| crystal | space group | functional | result | observed |
|---|---|---|---|---|
| Nb2 S1 | Cmcm, No. 63 | r2SCAN+D4 | elastic shear modulus 96 GPa; modulus of elasticity 246 GPa | - |
| platinum silicide | I4/mcm, No. 140 | r²SCAN | crystallographic density D_x 9.45 g cm⁻³; E_coh 5.78 eV per atom; density of states at the Fermi level 0.151 per eV per atom | PtSi (MnP type, Pnma): density 12.394 g/cm³ (X-ray density) |